Computed values

gas-phase ion-pair formation e⁻ + CoFCl(tmeda) → CoCl(tmeda)⁺ + F⁻ + e⁻, tmeda: tetramethylethylenediamine | ωB97M-V//ωB97X-D3(BJ) (remark: not checked against measurements) | thermochemical threshold at 0 K: 7.31 eV
the reaction Al(CH3)3F* → Al(CH3)2F* + CH3* on Al/Ru-terminated RuAl(110) | optB88-vdW//rev-vdW-DF2 (remark: the same calculation in rev-vdW-DF2 missed its lab check; a bond is so stretched that an adsorbate may be little more than its pieces) | activation energy from the adsorbed reactant: 0.08 eV
bare AlN(10-10), ordered monolayer of the thiol C11H25NS (R-SH → RS* + H*, R = 11-aminoundecyl, H* on a surface anion), 4.32 molecules per nm², 2 per cell | BEEF-vdW on rev-vdW-DF2 geometries (remark: this kind of calculation missed its lab check; such changes were mostly too negative) | Φ_coated − Φ_uncoated (step in E_vac at zero band bending): -0.45 eV
indium gallium oxide (amorphous, 2 In per 1 Ga), O atom (bonded to 2 In and 2 Ga at 1.85 to 2.64 Å), defect-free, quenched sample 7 | HSE06 on r2SCAN geometries (remark: such values missed their lab check; a learned potential made the glass) | electric quadrupole coupling constant C_Q of the O-17 nucleus: 3.72 MHz
cubic In₂O₃, N at the O position, net spin 0 μB at charge +5 and 1 μB at charge +4 | DD-r2SCAN (remark: it has rearranged away from the named sites; an unsure charge correction; the same atoms are lower as another defect) | total mass-weighted distortion ΔQ (+5/+4): 3.64 amu^½ Å | largest atomic displacement between the +5 and +4 charge states: 0.27 angstrom
zinc blende GaAs (space group F4̄3m), Pt at the Ga position, charge -2, spin 1/2, about Cs symmetry, nucleus: Ga with 4 As at 2.42 to 2.47 Å, 3.89 Å from the atom with the most spin | r2SCAN on HSE06 geometries | integrated spin magnetization in the atom's Voronoi volume: 0.019 electrons
monoclinic ZrO2 (space group P21/c), C on O's site next to N on O's site, charge +2, spin 1/2, on the O site with 3 Zr at a mean 2.09 Å and the O site with 3 Zr at a mean 2.09 Å, about C1 symmetry, nucleus: O with 4 Zr at 2.13 to 2.29 Å, 2.61 Å from the atom with the most spin | PBEsol on HSE06 geometries | isotropic ¹⁷O HFCC: -10.3 MHz | ¹⁷O dipolar hyperfine coupling T (A∥ = a_iso + 2T): -2.49 MHz | ¹⁷O nuclear quadrupole coupling e²Qq/h: -0.92 MHz | integrated spin magnetization in the atom's Voronoi volume: 0.021 electrons
rearranged amorphous Si₃N₄ with NH₂ and NH groups, one impact of a neutral 25 eV Cl atom, incident along the normal, on a line that passes 1.12 Å from N 4.2 Å below the top and 0.41 Å from Si 5.2 Å below the top, slab at 0 K, depths below the host's highest atom, negative above it | r2SCAN molecular dynamics (remark: one trajectory, not a mean; a learned potential made the glass) | instantaneous penetration depth of the projectile at 524.3 fs: 3.19 angstrom
diffusion of the pair of substitutional Mo and a vacancy on Al sites along the coincidence interface of Al3Sc(111) with O-terminated α-quartz SiO2(0001), matched at 3:4 surface cells, rotated by 30°, SiO2 strained by 1.7% and 1.7% | r2SCAN (remark: this method missed its lab check; an idealized interface; a lower structure may exist) | migration barrier Em, [101̄] direction: 3.26 eV | migration barrier Em, [1̄21̄] direction: 3.26 eV | migration barrier along the easiest direction, referenced to bulk: 1.23 eV | migration barrier in the easiest direction minus the bulk's, plus the segregation energy: -0.90 eV
the gas-phase oxidative addition NbHCp2 + HCl → NbH2Cp2Cl | collision theory for hard spheres 5 Å across (remark: not checked against measurements; no saddle was found, and the real rate may be far lower; needs a change of spin, so may be far slower; may be far slower at low pressure) | upper limit on log10 of the high-pressure limiting rate coefficient in cm³ molecule⁻¹ s⁻¹ for the singlet channel at 100 °C: -9.4 | upper limit on log10 of the high-pressure limiting rate coefficient in cm³ molecule⁻¹ s⁻¹ for the singlet channel at 200 °C: -9.4 | upper limit on log10 of the high-pressure limiting rate coefficient in cm³ molecule⁻¹ s⁻¹ for the singlet channel at 300 °C: -9.3 | upper limit on log10 of the high-pressure limiting rate coefficient in cm³ molecule⁻¹ s⁻¹ for the singlet channel at 400 °C: -9.3
α-quartz GeO₂, defect pair of Hf at the Ge position and P at the Ge position, charge 0, spin 1/2, about C1 symmetry, nucleus: O with 2 Ge at 1.73 to 1.79 Å, 1.79 Å from the atom with the most spin, the lower in isotropic coupling's size of 2 such | HSE06 (remark: this charge is never the stable one) | spin-up minus spin-down p occupation in the atom's PAW sphere: 0.097 electrons
F2 Sr1 (space group Fm3̄m), fluorite-type structure, in shear on (111) along [11-2], other stresses relaxed | r2SCAN (remark: not checked against measurements; approximate; only a few wavevectors were tested) | critical true stress σc (phonon instability occurs first): 8.65 GPa | γ_eng at first instability: 23.2 %